Computed values

hexagonal CuKTe (P-6m2) / HSE06 / calculated lowest direct bandgap 1.77 eV / calculated SOC-corrected band gap 1.44 eV / calculated minimum vertical band gap in the presence of SOC 1.60 eV
HfTiMoCu (F-43m) / r²SCAN / Bader partial charge averaged over Hf sites 1.16 e / Bader partial charge averaged over Ti sites 1.21 e / Bader partial charge averaged over Mo sites -1.39 e / Bader partial charge averaged over Cu sites -0.98 e
Cu2AuPS4 (I-42m) / r²SCAN / electron effective mass for density of states calculations 0.21 m₀ / CB effective density of states at 300 K 2.3e+18 cm^-3 / energy separation between the two lowest conduction bands 0.71 eV / hole effective mass m_h* 0.98 m₀ / hole density-of-states effective mass 3.0 m₀ / effective density of states for holes at T = 300 K 1.3e+20 cm^-3
Ni4BiSb12 (Im-3) / r²SCAN / Ni-3d N(E_F) per eV per Ni atom 0.64 / Bi-6s N(E_F) per eV per Bi atom 0.024 / Bi-6p N(E_F) per eV per Bi atom 1.17 / Sb-5s N(E_F) per eV per Sb atom 0.081 / Sb-5p N(E_F) per eV per Sb atom 0.39
Y3IrSi3 (C2/m) / r²SCAN / C46 1.8 GPa
kagome V₃KSb₅, 121Sb Mössbauer resonance / r2SCAN+rVV10 / mean IS (vs. InSb) -1.09 mm/s
tetragonal Ir₂CaBaN₂ (P-4m2) / r²SCAN / electric field gradient (EFG) V_zz at barium nuclei -14.7 ×10²¹ V/m² / asymmetry parameter η of the Ba EFG tensor 0.00 / size of the Ba NMR quadrupolar coupling C_Q 83.9 MHz / maximum barium nuclear quadrupole resonance (NQR) frequency 42.0 MHz / electric field gradient (EFG) V_zz at calcium nuclei -0.34 ×10²¹ V/m² / asymmetry parameter η of the Ca EFG tensor 0.00
orthorhombic Pd₂LaSi (Cmcm) / r²SCAN / reflectance at 450 nm 46 % / reflectance at 550 nm 41 % / reflectance at 633 nm 48 % / reflectance at 650 nm 49 %
Ba3SnCl8 (I4/mmm) / r2SCAN+rVV10 / Bader volume averaged over Ba sites 26.2 Å3 / Bader volume averaged over Sn sites 22.8 Å3 / Bader volume averaged over Cl sites 31.9 Å3
monoclinic GeIrSe (P2₁) / r2SCAN+SOC / VB spin splitting 120 meV / conduction-band spin splitting Δ_c 150 meV
Hf5Rh6In (Immm) / r²SCAN / CIELAB lightness L* 70 / a* value 5 / b* 4 / colour coordinate C* (CIELAB) 6
CeNbO4 (I41/a) / r2SCAN+U / Ce 5d orbital occupancy per atom 1.1 / occupied Ce 5d band centre relative to the VBM -5.53 eV / Ce 4f orbital occupancy per atom 1.2 / occupied Ce 4f band centre relative to the VBM -0.41 eV / Nb 4d orbital occupancy per atom 2.6 / occupied Nb 4d band centre relative to the VBM -6.00 eV